Computed values

compound, space group, case, method, remark, result
amorphous In-Zn-O with In:Zn = 1:3, -, "O atom (bonded to 1 In and 3 Zn at 1.96 to 2.18 Å), defect-free, melt-quenched sample 1", DFT-r2SCAN, "such values missed their lab check; a learned potential made the glass; the sign means little, as η is near 1", quadrupole coupling C_Q of ¹⁷O 1.60 MHz; field-gradient asymmetry η 0.90
elementary step BCl2* + * → BCl* + Cl* on Rh(111), -, -, RPBE//rev-vdW-DF2, -, activation barrier from the adsorbed reactant 0.13 eV
amorphous InGaZnO4 (cooled at 3 K/ps), -, "In atom (bonded to 4 O and 1 H; to 6 O without the defect; 2.03 Å from the defect) at an O vacancy holding one H (charge -1; as H on metal; the missing O was bonded to 2 In and 1 Zn; nearest metals Zn at 1.4 Å, Ga at 1.5 Å, In at 2.4 Å, Zn at 2.9 Å and Zn at 3.5 Å)", DFT-r2SCAN, "not checked against measurements; a learned potential made the glass; metals trap two of the electrons, and in HSE06 such forms are almost never as stable as charge +1; without the cell's charged background, about 0.2 eV higher per unit of positive charge; with the core hole its sign may differ", initial-state In 1s binding-energy shift (relative to its element's mean in the defect-free film) 0.28 eV; initial-state In 1s binding-energy shift (relative to the same atom without the defect) 0.47 eV
Ru, P63/mmc, "in uniaxial strain normal to (0001), lateral lattice held", DFT-PBEsol, past the first instability in r2SCAN, true tensile stress (at 9% tensile strain) 44.3 GPa; true tensile stress (at 12% tensile strain) 52.3 GPa; true tensile stress (at 15% tensile strain) 57.2 GPa; true tensile stress (at 18% tensile strain) 59.2 GPa; true tensile stress (at 21% tensile strain) 58.8 GPa; true tensile stress (at 24% tensile strain) 57.4 GPa
AlAs (aluminum arsenide), -, "interstitial hydrogen atom (H(i)), charge +1, atom: As with 1 H at 1.54 Å and 3 Al at 2.48 Å, 1.5 Å from the defect", r2SCAN ΔSCF, such values missed their lab check, core-level As 3d binding-energy shift (relative to the perfect crystal) 1.23 eV; initial-state part of the As 3d shift (relative to the perfect crystal) 1.20 eV; final-state (screening) part of the As 3d shift (relative to the perfect crystal) 0.03 eV
"Ru(EtCp)2 adsorbed on bare Si0.5Ge0.5(100), with buckled dimers (p(2×2))", -, "undissociated, 0.82 molecules/nm²", r2SCAN+rVV10, "partly dissociated, with a bond stretched by over 18%; one random arrangement of the alloy", net Bader charge on the adsorbate -0.35 e; vacuum level shift on adsorption -1.42 eV
H_i near the interfaces of the ZrO2/SiO2/Si(001) stack, -, "1.7 Å into the amorphous SiO2 from interface 1, the upper (001) face of Si against SiO2, bonded to 1 O at charge +1, bonded to 1 Si at charge -1", HISS, one site in one model; shallow levels aren't counted; probably a metastable form; its depth differs with its charge, stable charge with the Fermi level at the VBM of Si 1 e; stable charge with the Fermi level at the CBM of Si -1 e
amorphous In-Zn-O with In:Zn = 1:1, -, "In atom (neighbours O at 2.08, 2.15, 2.16 and 2.19 Å; H at 1.85 Å; nearest metal Zn at 2.97 Å; 1.85 Å from the defect) at an O vacancy holding two H (charge +2; as one H on metal and a hydroxyl; the missing O was bonded to 2 In and 1 Zn; nearest metals Zn at 1.9 Å, In at 2.0 Å, In at 2.3 Å, In at 3.2 Å and In at 3.4 Å)", HSE06 ΔSCF on r2SCAN geometries, "not checked against measurements; a learned potential made the glass; without the cell's charged background, about 0.2 eV higher per unit of positive charge", core-level In 3d binding-energy shift (relative to its element's mean in the defect-free film) 0.52 eV